Hf2SnSe6, Pb substituting for Sn in a sheet, 1 in 4 / HSE06 hybrid DFT / ionization energy: 6.4 eV
SrPtTeO6 in #149, (11-20) surface, 5.2 Å thick layer / DFT (PBEsol) / ionization energy: 6.2 eV
Hf3PtS8 in #10, 2D sheet, number of layers: 2 / HSE06+D3(BJ) / ionization energy: 6.8 eV
CsAuSe3 in #15, (010) surface, 13.1 Å thick layer / DFT-LDA / ionization energy: 5.2 eV